First-principles data

We ran DFT-HSE06 on Co₇Ir (#225) (at the lattice parameters of IrRh₇) and found that its calculated bandgap is 0.0 eV.

When ScKSeTe (#160) is calculated with DFT-HSE06, the calculated bandgap is 1.7 eV.

When SnPdZr (#216) (+2% equibiaxial strain in (111)) is calculated with DFT-HSE06, the calculated bandgap is 0.5 eV.

We ran PBEsol+DMFT on NiIr₄Si₂ (#166) (+3% equibiaxial strain in (0001)) and found that its calculated bandgap is 0.0 eV.